Formula  Symmetry  Method  Remark  Result
Ti₃Nb₂Rh  Cmmm, no. 65  r2SCAN meta-GGA  -  reflectance (450 nm) 56 %; reflectance (550 nm) 61 %; reflectance (633 nm) 62 %; reflectance (650 nm) 62 %
RbCuInBr₆  P1, no. 1  HSE06 hybrid DFT  -  theoretical least direct gap 2.15 eV
Y₆Ni₂Te  Immm, no. 71  r2SCAN meta-GGA  -  reflectance (450 nm) 48 %; reflectance (550 nm) 47 %; reflectance (633 nm) 49 %; reflectance (650 nm) 50 %
NiV₃(PO₄)₄  Pm, no. 6  HSE06 hybrid DFT  -  theoretical least direct gap 1.58 eV
CsLiPb2Cl6  P1  r2SCAN+rVV10  -  formation energy -1.7 eV/atom
NbIr₃  Pm-3m, no. 221  r2SCAN meta-GGA  -  mean Bader basin volume (Nb) 11.0 Å³; mean Bader basin volume (Ir) 16.1 Å³
LuCo₃  R-3m, no. 166  r2SCAN meta-GGA  -  magnetisation 0.88 T; spin polarisation at Fermi level -63 %
ScPtGa₂  Cmcm, no. 63  r2SCAN meta-GGA  metallic, and in good metals electrons carry most of the heat  bulk over shear modulus 2.22; longitudinal sound speed 4.72 km/s; transverse sound speed 2.50 km/s; mean sound speed 2.80 km/s; Debye temperature 325 K; minimum lattice thermal conductivity 0.82 W/(m K)